Computed values

hydroxylated m-HfO₂(1̄11) with terminal and bridging OH coverages of 2.3 and 2.3 nm⁻², surface Hf atom (bonded to 6 O and H; 1.6 Å below the adsorbate-free surface's top heavy atom) beside intact adsorbed SiHMe3, adsorbate coverage of 0.76 per nm²
functional: HSE06 ΔSCF on r2SCAN+rVV10 geometries
remark: its lab check passed, but had no case like this; its calibration, in a metal, may not carry over; less sure for a transition metal in a compound
Hf 4f7/2 XPS binding energy referred to the vacuum level of the surface before adsorption and calibrated to a single measured peak: 21.53 eV